Task: estimate the r²SCAN result for orthorhombic Sc6Co2Si (space group Immm, #71).
Answer: volume 19.0 Å3/atom

Task: estimate the r²SCAN+rVV10 result for a film of CuInS2(103) (I-42d) on CuGaS2(103) (I-42d).
Answer: ideal work of separation (W_sep) 1.81 J m-2, shortest interatomic distance across the interface 2.28 angstrom and interface dipole potential step ΔV 0.179 eV

Task: estimate the r²SCAN result for Ru on CdSe(000-1).
Answer: interfacial energy per unit area (γ_int) 1.48 J m-2

Q: What does r²SCAN+rVV10 give for a film of LaRu2(111) (Fd-3m) on W(111) (Im-3m), coincidence cell 4?
A: The ideal work of separation (W_sep) is 4.16 J m-2, the shortest interatomic distance across the interface is 2.48 angstrom and the ΔΦ (LaRu2 relative to W) is -1.29 eV.

Q: What does r²SCAN+rVV10 with HSE06 band edges give for Cmcm YGe(010) on Pn-3m Cu2O(110) (remark: this method failed a lab check: a barrier's change between two metals on one substrate)?
A: The n-SBH is 0.617 eV and the p-SBH is 1.34 eV.

Q: What does r²SCAN+rVV10 with HSE06 band edges give for the CaNb2O6(100) (Pbcn)/MgMoN2(0001) (P63/mmc) heterojunction?
A: The valence band offset Ev(CaNb2O6) − Ev(MgMoN2) is -5.05 eV and the conduction band offset Ec(CaNb2O6) − Ec(MgMoN2) is -1.05 eV.

Q: What does r²SCAN+rVV10 give for a film of HfO2(100) (P42/nmc) on MgF2(100) (P42/mnm), coincidence cell 2?
A: The ideal work of separation (W_sep) is 1.06 J m-2, the shortest interatomic distance across the interface is 1.95 angstrom and the interface dipole potential step ΔV is -1.34 eV.

Task: estimate the r²SCAN+rVV10 result for a film of CoAl(110) (Pm-3m) on CaGa2As2(11-20) (R-3m).
Answer: shortest interatomic distance across the interface 2.34 angstrom and interface dipole potential step ΔV 1.40 eV

Q: What does r²SCAN+rVV10 with HSE06 band edges give for Zn(0001) on La2O3(0001)?
A: The n-SBH is 2.03 eV.

Q: What does r²SCAN+rVV10 give for a film of Ga2AsP(100) (P-4m2) [zincblende (110)] on Ag2O(110) (Pn-3m)?
A: The ideal work of separation (W_sep) is 1.81 J m-2, the shortest interatomic distance across the interface is 1.86 angstrom and the interface dipole potential step ΔV is 0.631 eV.

Task: estimate the r²SCAN+rVV10 with HSE06 band edges result for an YCo5(11-21) (P6/mmm) contact on HfPdSn(100) (F-43m) (remark: this method failed a lab check: a barrier's change between two metals on one substrate).
Answer: n-SBH 0.382 eV and p-SBH 0.199 eV

Task: estimate the r²SCAN+rVV10 with HSE06 band edges result for C2/m BiSe2(10-1) on I4/mmm Pr2O2Te(101) (remark: 4f levels left out).
Answer: valence band offset Ev(BiSe2) − Ev(Pr2O2Te) -0.417 eV and conduction band offset Ec(BiSe2) − Ec(Pr2O2Te) -1.72 eV

Task: estimate the r²SCAN+rVV10 with HSE06 band edges result for an YAg(110) (Pm-3m) contact on AlAs(110) (F-43m) (remark: this method failed a lab check: a barrier's change between two metals on one substrate).
Answer: n-SBH 0.661 eV and p-SBH 1.32 eV

Task: estimate the r²SCAN+rVV10 result for Pm-3m ThTe(111) on Fm-3m HfO2(111) (remark: this method failed a lab check: work of separation).
Answer: ideal work of separation (W_sep) 1.03 J m-2

Q: What does r²SCAN+rVV10 give for a film of RuAl(100) (Pm-3m) on ScPdSb(100) (F-43m)?
A: The shortest interatomic distance across the interface is 2.54 angstrom and the interface dipole potential step ΔV is 0.359 eV.

Task: estimate the r²SCAN+rVV10 result for a film of V3B4(001) (Immm) on RbLuS2(0001) (R-3m), coincidence cell 3.
Answer: shortest interatomic distance across the interface 3.56 angstrom and interface dipole potential step ΔV 2.45 eV